Simulation summary

crystal  symmetry  case  functional  remark  low-frequency dielectric constant
Sr₃CaSiGeO₈  C2  -  PBEsol  -  9.6
NaPdPS₄  I4/mcm  -  PBEsol  -  8.6
BaSiP2O8  C2/m  at 3 GPa  PBEsol  -  8.2
SrTiSi₂O₇  Cmcm  +1.5% strain along [001], no Poisson relaxation  PBEsol  -  11.3
Ga₄CO₄  Cmc2₁  -  r2SCAN  -  7.3
Li₂ThSnSe₄  P2/m  (001)-plane biaxial strain: -3%  PBEsol  doubtful  31.0
K₂ThSnSe₃S  Pm  -  r2SCAN  -  22.9
Rb₂CaCdF₆  Fm3̄m  -  r2SCAN  -  12.2
Ca2InSbO6  C2/m  +1.6% biaxial strain in the (100) plane, other dimensions held  r2SCAN  -  38.6
Sn4S7O  P1  -  r2SCAN  -  9.2
AsTeCl  P63mc  -  LDA  doubtful  34.5
Mg₂CuGaSe₄  I4̄2m  -  PBEsol  doubtful  9.7